Computed values

## BiGe2ScSe5 [P3m1], Li_Ge (site 2 of 2), 1 out of 8
r2SCAN+rVV10 results
lattice parameter along the a axis: 3.900 Å
c lattice constant: 17.13 Å
⟨d⟩ from the doped site to its 3 NNs: 2.480 Å
ΔV_atom/V_atom: -0.989 %

## Ga6Sn [P4/nbm], (101) facet, 11.8-Å-thick slab
PBEsol results
work function: 4.22 eV

## AlInSr6 [I4/mmm]
rMS-RPBEl results
computed band gap: 0.00 eV

## Ag2AuGaLa4 [R-3m], (10-10) facet, 4.6-Å-thick slab
HSE06 results
computed band gap: 0.00 eV

## AuCu2 [I4/mmm], (110) surface, 4.3 Å film
WC results
computed band gap: 0.00 eV

## YbCuAs2 [P4/nmm], (100) surface, 9.7 Å film
HSE06 results
remark: doubtful: it includes the strain energy of another functional's geometry
surface formation energy: 1.00 J/m2

## AlAs2Cd2GaS2 [Pm]
SevenNet-0 (machine-learned potential) results
volume: 24.6 Å^3/atom

## CoFeNi3 [P3m1]
PET-OMat-S (machine-learned potential) results
G_Hill: 76.00 GPa
VRH-averaged elastic modulus E: 196.9 GPa
second-order elastic constant C11: 288.6 GPa
second-order elastic constant C12: 133.1 GPa
second-order elastic constant C13: 75.17 GPa
second-order elastic constant C33: 301.8 GPa

## Nb4W3 [R-3m]
MACE-MPA-0 (machine-learned potential) results
formation energy: -0.05 eV/atom

## Mg2NiO4 [Cmmm]
LDA results
formation energy: -2.38 eV/atom

## hexagonal H3LaO3 [P63/m]
HSE06 results
lattice parameter along the a axis: 6.579 Å
c lattice constant: 3.832 Å
measured: a = 6.529, c = 3.859 Å (hexagonal)

## Co2CuTi2 [P4/mbm], (100) facet, 10.0-Å-thick slab
HSE06 results
remark: doubtful: it includes the strain energy of another functional's geometry
surface formation energy: 2.35 J/m2